Computed values

* gaseous GaCl(NH3), name: amminechlorogallium: r²SCAN-D4//ωB97X-D3(BJ) (remark: not checked against measurements) first vertical ionization energy 8.62 eV, adiabatic ionisation energy 7.96 eV
* clean AlN(10-10), Al atom (bonded to 3 Cl, and to 2 N and Al of the surface) of intact adsorbed AlCl3, coverage 1.08 per nm²: PBEsol ΔSCF on r²SCAN+rVV10 geometries (remark: not checked against measurements; at best metastable, as a reacted form is lower) Al 2p3/2 BE shift from Al with 3 bonded Cl neighbors in AlCl3 vapor -2.41 eV
* a-Ga2O3, O atom (bonded to 3 Ga; 2.78 Å from the defect) at an O vacancy holding one H (charge +1; as H on metal; the missing O was bonded to 3 Ga; nearest metals Ga at 1.7 Å, Ga at 2.5 Å, Ga at 2.6 Å, Ga at 3.6 Å and Ga at 3.6 Å): r²SCAN (remark: not checked against measurements; a learned potential made the glass; includes a lasting rearrangement of the glass; without the cell's charged background, about 0.2 eV higher per unit of positive charge; with the core hole its sign may differ) O 1s binding energy shift without final-state effects, relative to the O average in the defect-free film 0.20 eV, initial-state chemical shift of the O 1s XPS binding energy from the same atom's defect-free value 0.17 eV
* amorphous In-Ga-Zn oxide (In:Ga:Zn = 2:2:1), Ga atom (bonded to 4 O at 1.84 to 1.87 Å) (the higher in coupling of 2 such), defect-free, quenched sample 5: r²SCAN (remark: such values missed their lab check; a learned potential made the glass) gallium-71 quadrupolar coupling C_Q 9.6 MHz, ηQ 0.64